Computed values

Calculations on VW2(001) surface in I4/mmm, #139 (9.2 Å film) with r2SCAN yield a density of states within about 0.2 eV of the Fermi level of 1.434 states/eV per atom. Calculations on Y2Ni2Te in P-6m2 with PBEsol yield a formation energy of -0.80 eV/atom.